DFT results

compound, space group, case, theory, remark, result
germanium, Fd-3m, "Cu interstitial at the (111) CTB, charge +1, relative to its lowest site in the bulk", PBEsol on rescaled r2SCAN geometries (VASP), not checked against measurements, "segregation energy at a site with 6 germanium neighbours, 1.6 Å from the fault centre -0.069 eV"
aluminum nitride, F-43m, "B_Al at the (111) intrinsic stacking fault, charge 0, relative to its site in the bulk", PBEsol on rescaled r2SCAN geometries (VASP), not checked against measurements, segregation energy in a hexagonally stacked layer 0.3 Å from the fault centre towards the cation face -0.077 eV; site energy at 2.2 Å from the fault center toward the anion face (hexagonal stacking) -0.056 eV
silicon carbide, P6_3mc, "substitutional Bi on the Si site at the (3,1) single Shockley stacking fault on the (0001) plane, 4H polytype, Zhdanov numbers counted towards the Si face, charge +1, relative to its hexagonal site in the bulk on the polar fault's lower-energy side", r2SCAN (VASP), not checked against measurements; uncertain by about 0.005 eV from the potential step across the fault, relative defect energy ΔE at a cubic (k) site 0.9 Å from the fault mid-plane towards the anion-polar face 0.082 eV; segregation energy in a hexagonally stacked layer 1.6 Å from the fault centre towards the cation face 0.078 eV; relative defect energy ΔE at a cubic (k) site 3.5 Å from the fault mid-plane towards the anion-polar face 0.078 eV; segregation energy in a hexagonally stacked layer 4.1 Å from the fault centre towards the cation face 0.072 eV; relative defect energy ΔE at a cubic (k) site 13.5 Å from the fault mid-plane towards the anion-polar face 0.087 eV
gallium phosphide, F-43m, "Si_P at the (111) intrinsic stacking fault, charge -1, relative to its site in the bulk on the polar fault's lower-energy side", PBEsol on rescaled r2SCAN geometries (VASP), not checked against measurements; uncertain by about 0.005 eV from the potential step across the fault, "site energy at 0.4 Å from the fault center toward the anion face (hexagonal stacking) 0.006 eV; segregation energy in a hexagonally stacked layer 2.8 Å from the fault centre towards the cation face 0.001 eV; E_site at d = 5.9 Å from the fault center (cation-face side, cubic layer) -0.002 eV"
silicon, Fd-3m, "Si-site Tl at the (111) ESF, charge -1, relative to its site in the bulk", PBEsol on rescaled r2SCAN geometries (VASP), not checked against measurements, "site energy ΔE in a cubic (ABC) stacking environment, 1.2 Å from the central plane of the planar defect -0.021 eV; E_site at d = 2.0 Å from the fault center (hexagonal layer) -0.077 eV; E_site at d = 4.3 Å from the fault center (hexagonal layer) -0.081 eV"
GaSb, F-43m, "B on Ga's site at the antiphase boundary on (110), charge 0, relative to its site in the bulk", r2SCAN (VASP), not checked against measurements, "E_seg (1.0 Å from the fault midplane, coordinated by 1 Ga + 3 Sb) -0.230 eV; segregation energy at a site with 4 antimony neighbours, 3.3 Å from the fault centre -0.006 eV; segregation energy at a site with 4 antimony neighbours, 5.4 Å from the fault centre -0.015 eV"
InP, F-43m, "Se on P's site at the coherent twin boundary on (111), a rotation twin, charge +1, relative to its site in the bulk on the polar fault's lower-energy side", HSE06 on r2SCAN geometries (VASP), not checked against measurements; uncertain by about 0.005 eV from the potential step across the fault, segregation energy in a hexagonally stacked layer 1.3 Å from the fault centre towards the cation face -0.006 eV; relative defect energy ΔE at a cubic (k) site 2.1 Å from the fault mid-plane towards the anion-polar face 0.015 eV
indium antimonide, F-43m, "Cu interstitial at the (111) intrinsic stacking fault, charge +1, relative to its lowest site in the bulk on the polar fault's lower-energy side", HSE06 on r2SCAN geometries (VASP), not checked against measurements; a relaxation didn't converge; uncertain by about 0.005 eV from the potential step across the fault, "site energy E_site for a position adjacent to 3 Sb and 3 In, offset 0.2 Å from the middle of the fault toward the anion-polar face -0.043 eV"
gallium arsenide, F-43m, "C_As at the (111) intrinsic stacking fault, charge -1, relative to its site in the bulk on the polar fault's lower-energy side", HSE06 on r2SCAN geometries (VASP), not checked against measurements; uncertain by about 0.005 eV from the potential step across the fault, site energy at 0.4 Å from the fault center toward the anion face (hexagonal stacking) 0.052 eV; segregation energy in a hexagonally stacked layer 2.9 Å from the fault centre towards the cation face 0.043 eV; relative defect energy ΔE at a cubic (k) site 3.7 Å from the fault mid-plane towards the anion-polar face 0.012 eV
aluminum, Fm-3m, "Ti_Al at the (111) intrinsic stacking fault, relative to its site in the bulk", r2SCAN (VASP), not checked against measurements; the reference site may not be converged, "E_site at d = 1.2 Å from the fault center (hexagonal layer) -0.101 eV; site energy ΔE in a cubic (ABC) stacking environment, 3.5 Å from the central plane of the planar defect -0.071 eV; site energy ΔE in a cubic (ABC) stacking environment, 5.8 Å from the central plane of the planar defect 0.016 eV; site energy ΔE in a cubic (ABC) stacking environment, 10.4 Å from the central plane of the planar defect -0.047 eV"
aluminum antimonide, F-43m, "Ge_Al at the (111) intrinsic stacking fault, charge +1, relative to its site in the bulk on the polar fault's lower-energy side", HSE06 on r2SCAN geometries (VASP), not checked against measurements; uncertain by about 0.005 eV from the potential step across the fault, "segregation energy in a hexagonally stacked layer 0.5 Å from the fault centre towards the cation face 0.012 eV; site energy at 3.1 Å from the fault center toward the anion face (hexagonal stacking) 0.011 eV; E_site at d = 4.0 Å from the fault center (cation-face side, cubic layer) 0.006 eV"
Au, Fm-3m, "Ga on Au's site at the intrinsic stacking fault on (111), relative to its site in the bulk", RPBE on rescaled r2SCAN geometries (VASP), not checked against measurements, "E_site at d = 1.2 Å from the fault center (hexagonal layer) -0.034 eV; site energy ΔE in a cubic (ABC) stacking environment, 3.6 Å from the central plane of the planar defect -0.011 eV"
Ru, P63/mmc, "solute In on the (0001) surface, unreconstructed, with the A step (close-packed, with a square microfacet), on the vicinal (01-19) surface with terraces 10.5 Å wide on average, between A and B steps in turn, one In per 8.1 Å of step, relative to In in place of a top-layer Ru atom in the terrace's middle", GGA-PBEsol, not checked against measurements, "relative energy of the solute on a step-edge Ru lattice site -0.31 eV; relative energy of the solute on a first-layer Ru lattice site at the base of the step 0.77 eV; site energy as a step-attached adatom (extra Ru atom referenced to the bulk) -0.24 eV; site energy of the solute adsorbed on the terrace, with a bulk reservoir for the extra ruthenium atom 0.74 eV"
copper, Fm-3m, "foreign Ag atom on the (111) crystal face, unreconstructed, with the B step (close-packed, with a triangular microfacet), on the vicinal (332) surface with terraces 11.7 Å wide, one Ag per 7.6 Å of step, relative to Ag in place of a top-layer Cu atom in the terrace's middle", r2SCAN+rVV10 on rescaled PBEsol geometries, not checked against measurements, "relative energy of the solute on a step-edge Cu lattice site -0.18 eV; relative energy of the solute on a first-layer Cu lattice site at the base of the step 0.32 eV; site energy as a step-attached adatom (extra Cu atom referenced to the bulk) -0.01 eV; site energy of the solute adsorbed on the terrace, with a bulk reservoir for the extra copper atom 0.49 eV"
Pd, Fm-3m, "solute Cd on the (111) surface, unreconstructed, with the B step (close-packed, with a triangular microfacet), on the vicinal (332) surface with terraces 12.7 Å wide, one Cd per 8.2 Å of step, relative to Cd in place of a top-layer Pd atom in the terrace's middle", GGA-PBEsol, not checked against measurements, "relative energy of the solute on a step-edge Pd lattice site -0.20 eV; relative energy of the solute on a first-layer Pd lattice site at the base of the step 0.23 eV; site energy as a step-attached adatom (extra Pd atom referenced to the bulk) 0.11 eV; site energy of the solute adsorbed on the terrace, with a bulk reservoir for the extra palladium atom 0.80 eV"
scandium trialuminide, Pm-3m, "copper on an aluminum site at an antiphase domain boundary lying on (111), with a shift of 1/2[1-10], relative to its site in the bulk", PBEsol on rescaled r2SCAN geometries (VASP), not checked against measurements, "E_seg (1.1 Å from the fault midplane, coordinated by 8 Al + 4 Sc) 0.265 eV; E_seg (1.1 Å from the fault midplane, coordinated by 9 Al + 3 Sc) 0.158 eV"